Calculated properties

formula & space group & system & theory & remark & result \\
\hline
CH3C(CH)(CH3)NH2 adsorbed on Ir(111) & - & - & rev-vdW-DF2 & this method missed its lab check & formation energy w.r.t. CH4(g) + NH3(g) + H2(g) 1.55 eV \\
SiH2OCH(CH2N(CH3)2)(CH3)* on Ni-terminated δ-Ni2Si(100) (b < a < c setting) & - & - & RPBE//rev-vdW-DF2 & the same calculation in rev-vdW-DF2 missed its lab check & ΔEf (references: CH4(g), NH3(g), H2O(g), SiH4(g), H2(g)) 3.95 eV \\
F on O's site in amorphous In-Ga oxide (In:Ga = 1:1) & - & at an O site originally bonded to Ga at 1.82 Å, In at 2.03 Å, Ga at 2.11 Å, Fermi level at the conduction band minimum, against ½F2 and ½O2 & HSE06 (relaxed in HSE06) & a learned potential made the glass; not checked against measurements; one site in one model; the ion has left its site, so it's more like an interstitial near a neutral vacancy; includes a lasting rearrangement of the glass & defect formation energy E^f[X^q] for q = -1 0.14 eV \\
Si-terminated C54-TiSi2(111) surface with adsorbed cyclo[CH(SiI2)CHCHCHCH] & - & - & rev-vdW-DF2 & this method missed its lab check & E_f (vs. HI(g), SiH4(g), CH4(g), H2(g)) 3.12 eV \\
one H2O molecule incorporated in a-InGaZnO4 (intact or as two OH groups) & - & at a site beside a void where it rests at charge 0 as two hydroxyls, with O bonded to Zn at 2.09 Å, In at 2.16 Å, In at 2.56 Å, and O bonded to In at 2.16 Å, In at 2.18 Å, Fermi level at the conduction band minimum, against water vapour & DD-PBE0 & a learned potential made the glass; not checked against measurements, and a related check on crystals missed; without dispersion; one site in one model & defect formation energy E^f[X^q] for q = 0 -0.67 eV \\
CCN on the Al/Ir-terminated (110) surface of IrAl & - & - & r2SCAN+rVV10//rev-vdW-DF2 & the same calculation in rev-vdW-DF2 missed its lab check & formation energy w.r.t. CH4(g) + NH3(g) + H2(g) 5.15 eV \\
CH2CCHC/Ru(0001) adsorption system & - & - & r2SCAN+rVV10//rev-vdW-DF2 & the same calculation in rev-vdW-DF2 missed its lab check & formation energy referenced to gas-phase CH4 and H2 3.71 eV \\
CN on the Hf/N-terminated (100) surface of HfN & - & - & rev-vdW-DF2 & this method missed its lab check; the program warned about an electronic state & formation energy w.r.t. CH4(g) + NH3(g) + H2(g) 1.37 eV \\
one added water molecule (whole or as two hydroxyls) in amorphous In-Ga-Zn oxide (In:Ga:Zn = 1:1:4) & - & at a site beside a void where it rests at charge 0 as two hydroxyls, with O bonded to Zn at 2.11 Å, In at 2.26 Å, and O bonded to Zn at 1.97 Å, Zn at 2.08 Å, Zn at 2.18 Å, Fermi level at the conduction band minimum, against water vapour & HSE06 hybrid DFT & a learned potential made the glass; not checked against measurements, and a related check on crystals missed; without dispersion; one site in one model; includes a lasting rearrangement of the glass & defect formation energy E^f[X^q] for q = 0 -0.87 eV \\
O interstitial in 3:2:1 (In:Ga:Zn) amorphous In-Ga-Zn oxide & - & peroxide site, bond lengths at q = 0: O–In 2.10 and 2.12 Å on one end, O–Zn 2.18 Å and O–In 2.21 Å on the other, EF = EC, μ_O = ½E(O2) & HSE06 (relaxed in HSE06) & a learned potential made the glass; not checked against measurements, and a related check on crystals missed; one site in one model; a lower form of another sort isn't counted & defect formation energy E^f[X^q] for q = -1 0.40 eV \\
O-vacancy defect near the Al2O3–In0.5Ga0.5As(001) (cation-terminated) interface & - & 4.5 Å into the amorphous Al2O3 from interface 2, the lower cation-terminated (001) face of In0.5Ga0.5As against Al2O3, at a site bonded to 3 Al, Fermi level at the VBM of In0.5Ga0.5As, against O2 molecules & HISS & one site in one model; not checked against measurements & E^f (q = +1) 4.83 eV; E^f (q = 0) 7.18 eV \\
tantalum(IV) carbide & Fm-3m & neutral C vacancy (V(C)) & r2SCAN meta-GGA & not checked against measurements & formation energy referenced to diamond 0.63 eV \\